Formula & Symmetry & Theory & Remark & Result \\
\hline
KNO$_2$ & Cm & r2SCAN meta-GGA & signs depend on the cell's orientation & piezoelectric stress coefficient e$_{31}$ -0.11 C/m2; piezoelectric stress coefficient e$_{32}$ -0.01 C/m2; piezoelectric stress coefficient e$_{33}$ 0.04 C/m2; piezoelectric stress coefficient e$_{35}$ -0.01 C/m2 \\
ordered AlSb$_{0.5}$As$_{0.5}$ & I$\bar{4}$2d & r²SCAN+rVV10 and r²SCAN & signs depend on the cell's orientation & piezoelectric stress coefficient e$_{14}$ 0.07 C/m2; piezoelectric stress coefficient e$_{36}$ 0.08 C/m2 \\